Crystal; Symmetry; System; Method; Remark; Result
CH3CHCH⁺ (rearranged) + H dissociation channel of gas-phase C3H6⁺; -; parent molecule: propene; ωB97M-V//ωB97X-D3(BJ); not checked against measurements; dissociation energy at 0 K 2.46 eV
Ru(0001), with a quarter layer of O in hcp hollows (2×2); -; "surface Ru atom (bonded to O and 9 Ru, and to O of the adsorbate; 1.1 Å below the adsorbate-free surface's top heavy atom; one of 2 alike) beside intact adsorbed MoO2Cl2, coverage 0.99 per nm²"; r2SCAN+rVV10; at best metastable, as a reacted form is lower; "bond length Ru-O 2.03 Å; shortest bond length Ru-Ru 2.52 Å; longest bond length Ru-Ru 2.88 Å; bond length Ru-O (to the adsorbate) 2.16 Å"
SiH4* + Cl* → SiH3* + HCl* over Rh(111) at an Cl precoverage of 4.0 per nm²; -; A = 1.01 nm²; rev-vdW-DF2; "this method missed its lab check on clean surfaces' barriers; an adsorbed state may be short-lived; it may split as it lands; the saddle has no imaginary mode on a rigid slab; a lower path, on which other bonds change too, may exist; DFT didn't follow the whole path"; activation barrier from the separately adsorbed reactants 0.22 eV
gas-phase dissociation Ni(EtCp)2 → Ni(EtCp) + EtCp; -; -; ωB97M-V//ωB97X-D3(BJ); not checked against measurements; bond dissociation energy at 0 K 3.46 eV
P4mm PbTiO3(001) slab between two IrO2-terminated SrIrO3(001) electrodes held at the same potential; -; 17 cation-containing layers, PbO facing the electrodes, cubic SrIrO3 perovskite strained into registry with the film, atomically abrupt, monodomain; r2SCAN+rVV10; "this method missed its lab check; a band edge is near the Fermi level in r2SCAN+rVV10, so carriers may spill into the film; includes any change in the interface's bonding"; "change in the electron barrier on polarization switching (pointing away from the electrode minus toward it) 1.10 eV; change in the electron barrier on polarization switching (pointing away from the electrode minus toward it, scaled to a thick film) 1.37 eV; effective screening length 0.066 Å"
amorphous Ga-Zn oxide (Ga:Zn = 5:1); -; "O atom (bonded to 1 Ga and 3 Zn; 2.69 Å from the defect) at an O vacancy (charge +2; the missing O was bonded to 3 Ga and 1 Zn; nearest metals Ga at 2.1 Å, Ga at 2.3 Å, Ga at 2.8 Å, Zn at 2.9 Å and Ga at 3.1 Å)"; LAK on r2SCAN geometries; "such values missed their lab check; a learned potential made the glass; includes a lasting rearrangement of the glass"; quadrupole coupling C_Q of ¹⁷O -2.61 MHz
Si; No. 227; (111) cleavage with Cu occupying interstitial sites on the fracture plane, Cu coverage 1.95 atoms nm⁻² or 1 per 4 primitive 1×1 cells, no net cell charge, cleavage through a 2.36 Å interlayer gap, Cu on the relaxed free surface after separation; r²SCAN; "may depend on the slab's thickness; may be a surface state"; depth of the highest filled level below the vacuum level (of the face with Cu) 4.90 eV
InGaZnO4 quenched into the amorphous state at 270 K ps⁻¹; -; "O atom (bonded to 2 In and 1 Ga; 3.05 Å from the defect) at interstitial H (charge +1; as a hydroxyl; nearest metals In at 2.6 Å, In at 2.7 Å, In at 2.8 Å, Ga at 2.8 Å and Zn at 2.9 Å)"; LAK on r2SCAN geometries; "such values missed their lab check; a learned potential made the glass; includes a lasting rearrangement of the glass"; quadrupole coupling C_Q of ¹⁷O 5.02 MHz
gaseous CrBr2⁺; -; quartet, cation of: chromium dibromide; PBE0-D3(BJ)//ωB97X-D3(BJ); -; electronic energy of the sextet relative to the quartet 0.30 eV
a-Al2O3 with an OH site density of 7.2 sites/nm²; -; "reaction O-[C4H12NSi]* + Hf(NMe2)4 → O-Hf(NMe2)3* + [C4H12NSi]NMe2 (Hf(NMe2)4 = tetrakis(dimethylamido)hafnium) at a full inhibitor layer of bis(dimethylamino)dimethylsilane (bound by SiMe2(NMe2)2 + H* → SiC4H12N* + C2H7N; 1.8 per nm²), supercell area of 1.11 nm²"; r2SCAN+rVV10; "not checked against measurements; from a constrained structure, not a true saddle; one patch of a glass that a learned potential made; the slab has a lower form"; "transition-state energy (relative to the separated reactants) 1.35 eV; activation barrier (from the adsorbed state) 1.99 eV"
adsorbate-free Al(111); -; recoil ejection of Al from the surface, kick 25° from the outward normal at a random open azimuth to the Al atom, which has 9 Al-Al bonds to the surface and is outermost, 0.83 nm² cell at 0 K; r2SCAN+rVV10 on r2SCAN geometries; the same calculation in r2SCAN missed its lab check on differences between elements' cohesive energies; frozen-atom removal energy (to take neutral Al far away with every atom frozen) 4.36 eV
bare NiSi(010), in the setting Pnma, whose b is the shortest axis; -; "surface Ni atom (bonded to 5 Si, and to 2 C of the adsorbate; 0.2 Å above the adsorbate-free surface's top heavy atom) beside reacted MgCp2 (split into C5H5Mg (on Ni) and C5H5 (on Ni and Si)), coverage 0.89 per nm²"; r2SCAN on r2SCAN+rVV10 geometries; "the thin slab distorts; the surface is metastable, as it has a lower form; other products may be lower"; "Bader charge of Ni (ground state) -0.05 e; Bader charge of Ni (with the core hole, counting its charge) 0.23 e"
LiRhAl2 intermetallic; No. 225; at the r2SCAN equilibrium geometry; r2SCAN + Boltzmann transport with a constant mean free path; not checked against measurements; "transverse orbital magnetoresistance Δρ/ρ (averaged over three axes, with field times mean free path at 100 T nm) 0.37 %; transverse orbital magnetoresistance Δρ/ρ (averaged over three axes, with field times mean free path at 1000 T nm) 15 %; longitudinal orbital magnetoresistance Δρ/ρ (averaged over three axes, with field times mean free path at 100 T nm) 0.23 %; longitudinal orbital magnetoresistance Δρ/ρ (averaged over three axes, with field times mean free path at 1000 T nm) 9.6 %"
alpha-quartz SiO2; -; C–As defect pair (C_Si–As_Si), charge +1, atom: As with 4 O at 1.62 to 1.72 Å, part of the defect; PBEsol ΔSCF on r2SCAN geometries; such values missed their lab check; core-level As 3d binding-energy shift (relative to As on Si's site at charge +1) -1.46 eV
amorphous Si3N4, surface groups: 4.3 NH2/nm² + 4.3 NH/nm²; -; reaction NH2* + PhCOOH → C7H5O2* + NH3 (PhCOOH = benzoic acid), supercell area 1.16 nm², p_gas = 10 Pa; transition-state theory on optB88-vdW//r2SCAN+rVV10; "r2SCAN+rVV10 missed its lab check on sticking probabilities; its edge-sharing tetrahedra may be unusually reactive; one patch of a glass that a learned potential made; the slab has a lower form"; "Arrhenius activation energy of the reaction from the adsorbed state (250 °C) 0.92 eV; log10 of the rate constant of the reaction from the adsorbed state in s⁻¹ (250 °C) 4.0; log10 of the reverse rate constant in s⁻¹ (250 °C) 4.4; log10 of the reaction probability per collision (250 °C) -2.6"
the aqueous equilibrium [In(H2O)6]³⁺ + P2O7⁴⁻ ⇌ [In(HP2O7)(OH)(H2O)3]⁻ + 2 H2O; -; ligand, in any protonation state: pyrophosphate; LC-ωPBE-D3(BJ)/SMD//B3LYP-D4 with no outer waters; "the same calculation in ωB97M-V/SMD missed its lab check; the method's mean absolute error on like measurements is 8.8 log units"; log10 of the binding constant at 25 °C 42.2
In(NMe2)3 adsorbed on hydroxylated wurtzite ZnO(10-10), with 3.0 terminal OH, 3.0 bridging OH and 3.0 H2O per nm²; -; coverage 0.75 per nm², intact; ωB97M-V//r2SCAN+rVV10; "not checked against measurements; counts from the monomer, though the vapour can be largely dimers; at best metastable, as a reacted form is lower in r2SCAN+rVV10; a bond of the surface opens"; adsorption energy (negative if bound) -1.74 eV
D022 VNi3; -; (111) surface orientation, [1-10] transport direction, no grain boundaries, purely diffuse surface scattering; r2SCAN + a Boltzmann size-effect model; "not checked against measurements; its bulk resistivity comes from a calculation that missed its lab check"; "thin-film resistivity at 295 K (5 nm thick) 28.7 μΩ cm; thin-film resistivity at 295 K (10 nm thick) 21.3 μΩ cm; thin-film resistivity at 295 K (20 nm thick) 17.4 μΩ cm"
SiI3N(C(CH3)(NCH3))(CH3)* → SiI2N(C(CH3)(NCH3))(CH3)* + I* on the Ru/Si-terminated (110) surface of CsCl-type RuSi; -; -; rev-vdW-DF2; "this method missed its lab check; a lower, chelated state may have been missed"; activation barrier from the adsorbed reactant 0.10 eV
amorphous InGaZnO4 capped with amorphous HfO2; -; "O atom (bonded to 3 Ga at 1.87 to 1.92 Å; 3.0 Å from the defect's centre; 4.6 Å into the amorphous InGaZnO4 from the interface) at an O vacancy (charge +2; 6.5 Å into the amorphous InGaZnO4 from the interface) in a stack"; HSE06 ΔSCF; "atoms' shifts narrowly missed their lab check; one small model of the interface"; core-level O 1s binding-energy shift (relative to the mean line inside the amorphous InGaZnO4 without the defect) 1.38 eV
polar orthorhombic (Pca21) HfO2; -; (101) film at -1% biaxial strain, single domain, axis 1 the long one and 3 along the polarization as counted from fluorite; LDA; not checked against measurements; "elastic constant C11 454 GPa; elastic constant C22 417 GPa; elastic constant C33 405 GPa; elastic constant C23 145 GPa; elastic constant C13 146 GPa; elastic constant C12 190 GPa"
single Cu adatom on Ta(110) with Pt in a quarter of its top layer; -; -; transition-state theory on RPBE with r2SCAN+rVV10's prefactor; "not checked against measurements; the added element's arrangement is assumed"; "rate per path of hopping in the easiest direction (25 °C) 3.2e+06 s⁻¹; rate per path of hopping in the easiest direction (100 °C) 4.9e+07 s⁻¹; rate per path of hopping in the easiest direction (250 °C) 1.1e+09 s⁻¹; rate per path of hopping in the easiest direction (400 °C) 6.1e+09 s⁻¹"
transition state in the aqueous oxidation of the Ge-H bond of Ge(SiH3)2(OH)-H (a cluster model of SiGe) by H2O2; -; "3 further explicit waters, etchant at 1 mol/L, one-step oxidation; at this point: Ge-O forms, H-O forms, Ge-H breaks, O-O breaks and 3 H transfers"; ωB97M-V/SMD//B3LYP-D4; probably too high, as this functional overestimates saddles with a long O-O bond; "Ge-H Wiberg bond order (bond to the leaving group) 0.60; intrinsic atomic orbital charge on the central Ge 0.52 e; intrinsic atomic orbital charge on the leaving H 0.03 e; Ge-O Wiberg bond order (forming bond) 0.11"
monoclinic ZrO2; P21/c; interstitial O next to interstitial O, in its lowest form at each charge; DD-r2SCAN; not checked against measurements; "relaxation volume (charge +1, Fermi level at the valence band top) 9.4 Å³; relaxation volume (charge +1, Fermi level at the conduction band bottom) 9.7 Å³"